Simulation summary

Calculations on Ba3AlAs3 in Cmce, no. 64 with r²SCAN yield a bulk elastic modulus of 40 GPa.

With vdW-DF3-opt2, we obtain for Cd4BeTe5 in I-4 a net magnetization of 0.00 μB/atom.

With r²SCAN, we obtain for Co4Ni in I4/m a crystallographic density D_x of 9.14 g/cc, a ΔE vs. competing phases of 27 meV per atom, an E_coh of 4.70 eV per atom and a DOS(E_F) of 0.90 per eV per atom.

With r²SCAN, we obtain for Cu2InS3 in Fdd2 a formation enthalpy of -0.54 eV per atom.

With r2SCAN+rVV10, we obtain for BiMoO4 in Cmcm, no. 63 a formation enthalpy of -1.88 eV per atom.

With r²SCAN, we obtain for a (131)-oriented surface of CaNiGe2 in Cmcm, no. 63 (spin polarisation off) a surface energy of 0.97 J/m².

With r²SCAN, we obtain for a (40-1)-oriented surface of CuZnZrTe3 in C2/m, no. 12 an E_vac − E_F of 4.19 eV.

Calculations on Ca7BiSi8Te8O48 in P312, no. 149 with r2SCANh yield an average volume per atom of 11.8 A^3/atom.